First-principles data

Ca2MgO3 (P-3m1), T = 600 K; DFT (r2SCAN); phonon frequency below which 50% of the heat is carried: 160 cm⁻¹; phonon frequency below which 90% of the heat is carried: 338 cm⁻¹
Sr3Rh2O6 (R-3c), T = 600 K; DFT (r2SCAN); κ_L: 2.6 W m-1 K-1; monoisotopic lattice thermal conductivity: 2.6 W m-1 K-1; lattice thermal conductivity κ_L for 100 nm grains: 2.3 W m-1 K-1; phononic thermal diffusivity: 0.90 mm²/s; C_V/V: 2.93 MJ/(m³ K); anharmonic phonon line width in % of frequency (heat-capacity-weighted average): 5.6
Sr2Al2SiO7 (P2_1), p-type transport; HSE06 + SOC (remark: The holes are so heavy that they may hop rather than move in bands, which the calculation assumes); peak relaxation-time-normalized power factor at room temperature: 8.3 ×10¹⁰ W/(m K² s); peak relaxation-time-normalized power factor at 600 K: 9.7 ×10¹⁰ W/(m K² s); peak relaxation-time-normalized power factor at 900 K: 9.6 ×10¹⁰ W/(m K² s)
cotunnite (lead chloride) (Pnma), p-type transport; HSE06 + SOC; Seebeck coefficient S at T = 900 K and doping concentration 1e+18 cm⁻³: 815 uV/K; Seebeck coefficient S at T = 900 K and doping concentration 1e+19 cm⁻³: 617 uV/K; Seebeck coefficient S at T = 900 K and doping concentration 1e+20 cm⁻³: 419 uV/K; Seebeck coefficient S at T = 900 K and doping concentration 1e+21 cm⁻³: 228 uV/K